{"formula": "NaLiWCl6", "sg": "P-31c", "xc": "r²SCAN+U", "conduction-band effective mass [m0]": 5.90}
{"formula": "fergusonite lutetium tantalate", "sg": "C2/c", "xc": "r²SCAN", "conduction-band effective mass [m0]": 1.70}
{"formula": "Ga1 Te6 Y3", "sg": "Cmc2_1", "xc": "r²SCAN+rVV10", "conduction-band effective mass [m0]": 0.57}
{"formula": "Cs1 I4 Na2 Rb1", "sg": "P2/m", "xc": "r²SCAN+rVV10", "conduction-band effective mass [m0]": 0.33}
{"formula": "F1 P2 Sr3", "sg": "C2/c", "xc": "r²SCAN+rVV10", "conduction-band effective mass [m0]": 1.40}
{"formula": "hexagonal yttrium hydroxide", "xc": "r²SCAN", "conduction-band effective mass [m0]": 0.63}
{"formula": "Ag1 Ca2 La1 S4", "sg": "P2/m", "xc": "r²SCAN", "conduction-band effective mass [m0]": 0.59}
{"formula": "K2NaGa3F12", "sg": "R-3m", "xc": "r²SCAN", "conduction-band effective mass [m0]": 0.57}
{"formula": "O21 P6 Ta2 Zn1", "sg": "P2_1/c", "xc": "r²SCAN", "conduction-band effective mass [m0]": 8.10}
{"formula": "Ni2 O6 Sb1 Tm1", "sg": "R3", "xc": "r²SCAN+U", "conduction-band effective mass [m0]": 0.41}
{"formula": "C8H6O2", "sg": "P2_1/c", "xc": "r²SCAN+rVV10", "conduction-band effective mass [m0]": 4.70}
{"formula": "Ag2 S6 Sc2 Sn1", "sg": "C2/m", "xc": "r²SCAN", "conduction-band effective mass [m0]": 0.81}